Calculated properties

r²SCAN predicts that Ir3Si2 [P-3m1] (+1% biaxial strain in the (0001) plane) has a perpendicular strain ε<sub>⊥</sub> along the (0001) normal of -1.338 %. GGA-PBEsol predicts that SrCuGe [P6<sub>3</sub>/mmc] has a C<sub>33</sub> of 82.19 GPa, a C<sub>44</sub> of 30.48 GPa, a polycrystalline Poisson's ratio ν (Hill average) of 0.294, a longitudinal acoustic velocity (polycrystalline average) of 4.215 km s⁻¹, a shear sound speed (polycrystalline) of 2.277 km s⁻¹ and a Debye temperature from elastic constants of 267.0 K. HSE predicts that In<sub>3</sub>Al<sub>2</sub>AsSb<sub>4</sub> [Imm2] has a strong-absorption edge at α = 10 × 10⁴ cm⁻¹ of 1.885 eV, a reflectance R at λ = 589 nm of 38.56 %, a refractive index at 589 nm of 4.121, an extinction coefficient at 589 nm of 0.778, a refractive index at 193 nm of 0.940 and an extinction coefficient at 193 nm of 2.360. MS0 predicts that hexagonal diamond silicon (under +2.25% shear between [0001] and [1-100]) has a direction-averaged hole mass m<sub>h</sub> (harmonic mean) of 0.307 m_e, a strain energy of 1.908 meV/atom and a shear stress σ<sub>s</sub> of 1.353 GPa. Experimentally, unstrained Si (Fd-3m) has a hole mass of 0.5 m_e (density-of-states). SOGGA predicts that CsAlSe<sub>2</sub> [C2/c] (constrained to the CsGaSe<sub>2</sub> lattice) has a computed E<sub>g</sub>^dir of 2.806 eV. r²SCAN+D3(BJ) gives SnMo<sub>3</sub>S<sub>6</sub>Te<sub>2</sub> [P3m1] an enthalpy of formation of -0.58 eV atom⁻¹. GGA-PBEsol gives Nb2TiVO8 [Cmmm] an enthalpy of formation of -2.71 eV atom⁻¹. SevenNet-0 (machine-learned potential) predicts that ScCuF<sub>6</sub> [R-3m] has an enthalpy of formation of -2.24 eV atom⁻¹.